## lanthanum yttrium oxide (La3YO6) (R-3, No. 148)
r2SCAN+rVV10 results
net magnetization: 0.00 μB per atom

## Rb3S2H (P2_1/c, No. 14)
derived from HSE06, and from the study of self-trapping (r2SCAN+rVV10, with the carrier's self-interaction removed), with any spin-orbit correction results
theoretical E_g (incl. any SOC shift) − STH level depth: 1.80 eV

## Ti15Cu8GeO40 (P1, No. 1)
HSE06 results
remark: the magnetic order is undecided
net magnetization: 0.00 μB per atom

## CrCoSi (Pnma)
r²SCAN results
crystallographic density D_x: 6.43 g/cm^3
formation energy with respect to competing phases: -62 meV atom⁻¹
crystal binding energy relative to isolated atoms: 4.68 eV/atom

## intermetallic Ni2Cu3Ga8 (Cmmm, No. 65)
r²SCAN results
rigidity modulus: 40 GPa
Young's modulus of elasticity: 108 GPa

## scandium iridium silicide (Sc3Ir5Si2) (P4/mbm, No. 127), (2 0 1) face
r2SCAN+rVV10 results
surface energy: 2.30 J/m2

## Mg2TeI2 (R-3m, No. 166)
r2SCAN+rVV10 results
net magnetization: 0.00 μB per atom

## Mn3Pd9In3Al (Pm-3m)
r²SCAN results
net magnetization: 0.28 μB per atom

## As2TeSe2 (C2/m, No. 12)
HSE06 results
theoretical minimum vertical gap between the valence and conduction bands: 1.13 eV
theoretical band gap including spin-orbit coupling: 0.92 eV
experiment: As2TeSe2 (amorphous): optical gap = 1.0 eV (298 K, photon energy where absorption coefficient is about 8 cm-1, optical transmission)

## Sm10Sb3Te3 (P-62m)
r2SCAN+rVV10 results
formation enthalpy: -1.21 eV/atom

## Y2PtGe (P21/m), (20-1) surface
PBEsol results
WF: 3.35 eV

## intermetallic Sr5Ni2Bi (I4/mcm, No. 140)
r²SCAN results
rigidity modulus: 14 GPa
Young's modulus of elasticity: 35 GPa

## wolframite-type ScNbO4 (P2/c)
HSE06 results
static dielectric constant κ: 24.1

## dysprosium platinum phosphide (DyPt4P3) (P4/mmm, No. 123)
r²SCAN results
atomic volume: 16.5 Å^3/atom

## tantalum niobium carbide (Ta2Nb2C3) (R-3m, No. 166), (10-17) face
r²SCAN results
surface energy: 2.07 J/m2

## molybdenum oxide (Mo9O26) (P2/c, No. 13)
r2SCANh results
theoretical bandgap energy: 0.15 eV

## cobalt osmium boride (CoOs2B2) (P4/mbm, No. 127)
r²SCAN results
formation enthalpy: -0.03 eV/atom

## lanthanum tin antimonide (La4Sn2Sb) (I-42d, No. 122)
r²SCAN results
remark: the magnetic order is undecided
site magnetic moment (max.): 0.08 Bohr magnetons
magnetization: 0.04 T
Fermi-level spin polarization magnitude: 29 %
ferromagnetic stabilization energy relative to the lowest competing magnetic order: 1 meV per magnetic atom

## orthorhombic BiSbSe3
r2SCAN+rVV10 results
B_0: 28 GPa

## lanthanum telluride (LaTe3) (Cmcm, No. 63)
r2SCAN+rVV10 results
formation enthalpy: -1.25 eV/atom

## Ba2CoWO6 (Fm-3m)
r²SCAN results
formation enthalpy: -2.62 eV/atom

## TaTe5 (Cmcm), (010) surface
vdW-DF-cx results
surface energy: 0.18 J/m2

## intermetallic Mg3Ni2Ga(1 1 1) slab (Fd-3m, No. 227), spin polarization neglected
r²SCAN results
WF: 3.13 eV

## In3CuSb2Te2 (P-4m2, No. 115)
r2SCAN+rVV10 results
rigidity modulus: 22 GPa
Young's modulus of elasticity: 56 GPa

## Cu3PSe4 (Pmn2_1, No. 31), Br at an interstitial site
the study of a defect (r2SCAN, against HSE06's band edges) results
defect formation energy (DFE) with E_F at the center of the band gap, under defect-favoring growth conditions: 2.83 eV
interstitial E_f at E_F = E_g/2 (elemental chemical potential): 1.75 eV

## Zr3GeN(1 3 0) slab (Cmcm, No. 63)
RPBE results
H adsorption energy (RPBE): -1.287 eV

## layered MnLiO2, start: r²SCAN
spin-polarised G0W0@r2SCAN (with PBEsol+U's spin-orbit coupling added) results
E_g (r²SCAN+G₀W₀+SOC): 3.32 eV
energy separation between spin-up and spin-down conduction band minima from single-shot GW on r2SCAN with SOC: 0.00 eV
position of the lowest empty d state relative to the CBM from r²SCAN-based G₀W₀ with spin-orbit coupling: 0.00 eV

## Ba3SrNb2O9 (P-3m1)
r²SCAN results
net magnetization: 0.00 μB per atom

## Ba2Cu2HfS5 (C2/m)
the study of doping limits (r2SCAN+rVV10, against HSE06's band edges) results
n-type doping limit below the CBM: -0.178 eV
p-type Fermi-level pinning energy above the valence-band maximum: -0.53 eV

## intermetallic LuMn6Al6 (Imm2, No. 44)
r²SCAN results
majority-minus-minority spin polarisation of the current: 0.00 %
smallest principal plasma frequency: 1.65 eV
intraband plasma frequency maximised over crystal directions: 2.13 eV
resistivity–mean free path product: 33.5 10⁻¹⁶ Ω m²
minimum ρλ over the transport axes: 24.4 10⁻¹⁶ Ω m²
ρ × λ (worst-case axis): 41.5 10⁻¹⁶ Ω m²

## Ag8Bi7RuF32 (I4/mmm)
r2SCAN0 results
theoretical bandgap energy: 4.03 eV

## Nb3FeNd2Ca2O14 (P2/c, No. 13)
r²SCAN results
rigidity modulus: 93 GPa
Young's modulus of elasticity: 236 GPa